DFT results

Sr₈AsP₅ (I4̄), Ca_{Sr} (site 1 of 2), with 12.5% calcium / MGGAC / density of states within about 0.4 eV of the Fermi energy 0.843 states/eV per atom
Ir₆HfSi₄ (P6̄m2), Hf_{Ir}⁰ (11-fold site), 33-atom supercell / LDA / density of states within about 0.4 eV of the Fermi energy 0.375 states/eV per atom
Sn₄NiPd₂ (R3̄m) / MS-PBEl / density of states within about 0.4 eV of the Fermi energy 0.371 states/eV per atom
Pt₄Co₂CuFe₂ (C2/m) / PBEsol / density of states within about 0.4 eV of the Fermi energy 0.957 states/eV per atom / degree of spin polarisation around EF -36.10 % / maximum local spin moment 2.738 μB / energy relative to the composition-weighted average of Fe₃Co₂Pt₄ and Cu₃Co₂Pt₄ in their C2/m forms 4.310 meV per atom
BiSc₄Te₃ (Cmmm) / r2SCAN / density of states within about 0.4 eV of the Fermi energy 0.695 states/eV per atom
MnMo₅Nb₆ (Immm), V_{Mo}⁰ (site 3 of 3), 24-atom supercell / r2SCAN+rVV10 / density of states within about 0.4 eV of the Fermi energy 0.749 states/eV per atom
CrPd14Ga (P4/mmm), neutral Pd vacancy (site 2 of 5), 32-atom cell / r2SCAN / density of states within about 0.4 eV of the Fermi energy 1.188 states/eV per atom / degree of spin polarisation around EF 22.12 % / maximum local spin moment 3.458 μB
Ti₅B₆ (Cmmm) / HSE06 (remark: doubtful: the average over energy may be far from the value at the Fermi level itself, and can even change the other way) / density of states within about 0.4 eV of the Fermi energy 0.301 states/eV per atom
ZrTi6Sn4 (R-3m), neutral Sn interstitial, 33-atom cell / r2SCAN+D3(BJ)-ATM / density of states within about 0.4 eV of the Fermi energy 0.850 states/eV per atom
MgScNi4 (F-43m) / vdW-DF-C09 / density of states within about 0.4 eV of the Fermi energy 0.839 states/eV per atom
Ni5Cu7 (Pmm2), neutral Ni vacancy (site 4 of 5), 48-atom cell / vdW-DF2 / density of states within about 0.4 eV of the Fermi energy 0.994 states/eV per atom
Cr₆MgP₄ (P6̄m2) / r2SCAN / density of states within about 0.4 eV of the Fermi energy 0.675 states/eV per atom / degree of spin polarisation around EF 16.30 % / maximum local spin moment 1.463 μB